Calculated properties

r2SCAN+rVV10 gives the reaction MoO2Cl* → MoO2* + Cl* (further dissociation; following MoO2Cl2 → MoO2Cl* + Cl*; the grafted Mo is bonded to three Ru of the surface) on bare Ru(0001) facet (1.01 nm² cell) a Bader charge of the reacting Ru atom at the transition state of 0.07 e, a Bader charge of the reacting Mo atom at the transition state of 1.59 e and a Bader charge of the reacting Cl atom at the transition state of -0.54 e.